First-principles data

Compound; Symmetry; Method; Lowest zone-center optical phonon frequency (negative if imaginary) [cm⁻¹]
tetragonal CuPd6Fe; P4/mmm; r2SCAN meta-GGA; 98.70
RhCu6; R-3m; MACE-MPA-0 (machine-learned potential); 88.87